Simulation summary

crystal; symmetry; theory; result
RhP3O9; P-1; r²SCAN shifted to the HSE06 gap; "refractive index at 589 nm (along b) 1.63; refractive index at 589 nm (at 20° from c) 1.70; refractive index at 589 nm (at 16° from a) 1.72"
CuCo3(PO4)4; Pm; r²SCAN+U shifted to the HSE06 gap; "refractive index at 589 nm (at 20° from a) 2.15; refractive index at 589 nm (along b) 2.66; refractive index at 589 nm (at 22° from c) 2.84"
C12H16CaN12O16Rb2; C2/m; r²SCAN+rVV10 shifted to the HSE06 gap; "refractive index at 589 nm (at 25° from c) 1.46; refractive index at 589 nm (along b) 1.76; refractive index at 589 nm (at 34° from a) 1.80"
C18H14AuCl2PS; P-1; r²SCAN+rVV10 shifted to the HSE06 gap; "refractive index at 589 nm (at 35° from a) 1.84; refractive index at 589 nm (at 29° from c) 2.03; refractive index at 589 nm (at 25° from b) 2.08"
BaSbO2At; Cmcm; r²SCAN+rVV10 shifted to the HSE06 gap; "refractive index at 589 nm (along a) 2.25; refractive index at 589 nm (along b) 2.20; refractive index at 589 nm (along c) 2.29"
K2VH2F8; P2_1/c; r²SCAN+U shifted to the HSE06 gap; "refractive index at 589 nm (along b) 1.43; refractive index at 589 nm (at 6° from c) 1.46; refractive index at 589 nm (nearly perpendicular to the bc plane) 1.48"
C6H16Cl2GeP2; C2/c; r²SCAN+rVV10 shifted to the HSE06 gap; "refractive index at 589 nm (along b) 1.84; refractive index at 589 nm (at 33° from a) 1.86; refractive index at 589 nm (at 54° from c) 1.93"
K2NpPuN4; P2/m; r²SCAN shifted to the HSE06 gap; "refractive index at 589 nm (perpendicular to the ab plane) 2.34; refractive index at 589 nm (along a) 3.49; refractive index at 589 nm (along b) 3.38"
SrNi2V2O8; R-3; r²SCAN+U shifted to the HSE06 gap; "refractive index at 589 nm (across c) 2.17; refractive index at 589 nm (along c) 2.19"
KFeTeO6; P312; r²SCAN+U shifted to the HSE06 gap; "refractive index at 589 nm (across c) 2.54; refractive index at 589 nm (along c) 2.11"
C24H20N4; I-42m; r²SCAN+rVV10 shifted to the HSE06 gap; "refractive index at 589 nm (across c) 1.74; refractive index at 589 nm (along c) 2.14"
FrKS; P4/nmm; r²SCAN+rVV10 shifted to the HSE06 gap; "refractive index at 589 nm (across c) 2.00; refractive index at 589 nm (along c) 2.06"
Pb3GeBr6Cl2; C2/m; r²SCAN shifted to the HSE06 gap + spin-orbit coupling; "refractive index at 589 nm (at 40° from a) 2.38; refractive index at 589 nm (at 37° from c) 2.51; refractive index at 589 nm (along b) 2.52"
VO(SeO3); P2_1/c; r²SCAN+U shifted to the HSE06 gap; "refractive index at 589 nm (at 38° from c) 2.01; refractive index at 589 nm (along b) 2.04; refractive index at 589 nm (at 29° from a) 2.16"
Na2CaCdSb2; Pmc2_1; r²SCAN+rVV10 shifted to the HSE06 gap; "refractive index at 589 nm (along a) 4.14; refractive index at 589 nm (along b) 4.10; refractive index at 589 nm (along c) 4.08"
Rb2K2HgP2; R-3m; r²SCAN+rVV10 shifted to the HSE06 gap; "refractive index at 589 nm (across c) 2.30; refractive index at 589 nm (along c) 3.50"